| Formula | Symmetry | Method | Result | expt. |
|---|---|---|---|---|
| BaMg2PbSn | P4/nmm, tetragonal | r2SCAN+rVV10 | density 5.79 g/cm³; energy above competing phases 24 meV/atom; cohesive energy 3.02 eV/atom; states at Fermi level 0.22 per eV per atom | - |
| silicon dioxide | Pmn2_1, orthorhombic | r2SCAN+rVV10 | density 2.24 g/cm³; energy above competing phases 27 meV/atom; cohesive energy 6.53 eV/atom | SiO2 (amorphous, silica glass): cohesive energy 6.42 eV per atom (mean atomisation enthalpy); SiO2 (hexagonal quartz-like): density 2.65 g/cm³ |
| Y2SiI | P6_3/mmc, hexagonal | r2SCAN meta-GGA | density 4.87 g/cm³; energy above competing phases 41 meV/atom; cohesive energy 4.62 eV/atom; states at Fermi level 0.50 per eV per atom | - |
| diindium sulfide | P-3m1, trigonal | r2SCAN+rVV10 | density 5.85 g/cm³; energy above competing phases 83 meV/atom; cohesive energy 3.18 eV/atom; states at Fermi level 0.29 per eV per atom | In2S (phase not stated): density 5.87 g/cm³ |
| Li2MgAl | F-43m | r2SCAN meta-GGA | density 1.49 g/cm³; energy above competing phases 26 meV/atom; cohesive energy 2.23 eV/atom; states at Fermi level 0.28 per eV per atom | - |
| RbSb(CO3)F2 | P1, triclinic | r2SCAN meta-GGA | density 3.44 g/cm³; cohesive energy 4.64 eV/atom | - |
| GaSiAsP2 | Pnma | r2SCAN meta-GGA | density 3.69 g/cm³; cohesive energy 3.69 eV/atom | - |
| Zr2SnB2 | P-6m2, hexagonal | r2SCAN meta-GGA | density 7.09 g/cm³; energy above competing phases 20 meV/atom; cohesive energy 6.26 eV/atom; states at Fermi level 0.21 per eV per atom | - |
| LaFe6Co6B6 | R-3m, rhombohedral | r2SCAN meta-GGA | density 7.50 g/cm³; energy above competing phases 135 meV/atom; cohesive energy 5.36 eV/atom; states at Fermi level 0.64 per eV per atom | - |
| Ba2SbTe2F3 | Aem2 | rev-vdW-DF2 | density 5.49 g/cm³; energy above competing phases 27 meV/atom | - |
| WFeSn | F-43m, cubic | r2SCAN meta-GGA | density 11.93 g/cm³; energy above competing phases 326 meV/atom; cohesive energy 4.97 eV/atom | - |
| TeCl | Cm, monoclinic | r2SCAN+D4 | density 4.37 g/cm³ | - |